Computed values

| compound | case | functional | remark | result |
|---|---|---|---|---|
| clean monoclinic HfO2(001) surface | Cl atom (in ClMoO2; bonded to Mo, and to Hf of the surface) of reacted MoO2Cl2 (split into ClMoO2 (on Hf and O) and Cl (on Hf)), adsorption density 0.95 nm⁻² | HSE06 ΔSCF on r2SCAN+rVV10 geometries | not checked against measurements; the surface is metastable, as it has a lower form; other products may be lower | ΔEB(Cl 2p3/2) relative to Mo-bonded Cl in MoO2Cl2 gas -2.68 eV |
| bare Ru(0001) | Cl atom (in Cl4Ta; bonded to Ta, and to Ru of the surface; one of 3 alike) of the adsorbed product of the step TaCl5 → TaCl4* + Cl*, coverage 0.99 per nm² | PBEsol ΔSCF on r2SCAN+rVV10 geometries | not checked against measurements; the product may have lower forms | Cl 2p3/2 core-electron binding energy (CEBE) shift, with the work function of the surface without adsorbate added, vs. the mean CEBE of the inequivalent Cl atoms attached to Ta in an isolated TaCl5 molecule -1.91 eV |